Computed values

GFN1-xTB (tight binding) run on W3Se4S2, sheet (remark: doubtful: the cell and its end members may not have kept one structure) finished: mixing energy relative to isostructural WS2 and WSe2 sheets = -7.742 meV atom⁻¹
SCAN run on W3Se5S, ultrathin sheet (remark: doubtful: the cell and its end members may not have kept one structure) finished: mixing energy relative to isostructural WS2 and WSe2 sheets = 0.369 meV atom⁻¹